Calculated properties

Within DFT-LDA, NiAs-type CuSn (space group P63/mmc) (under uniaxial strain of -1.5% in the [0001] direction) is found to have a frequency of the lowest Γ-point optical mode (negative values denote imaginary frequencies) of 130.7 cm^-1.
beta-AlCo (under uniaxial strain of +4.5% in the [111] direction) was studied in EAM (force field), where its frequency of the lowest Γ-point optical mode (negative values denote imaginary frequencies) equals 294.5 cm^-1.
AlN8Sc6Y (space group C2/m) was studied in PET-OMat-S (machine-learned potential), where its frequency of the lowest Γ-point optical mode (negative values denote imaginary frequencies) equals -154.0 cm^-1.
BGaP2 (space group P3m1) ((0001) plane strained biaxially by +2%) was studied in SCAN, where its frequency of the lowest Γ-point optical mode (negative values denote imaginary frequencies) equals 116.6 cm^-1.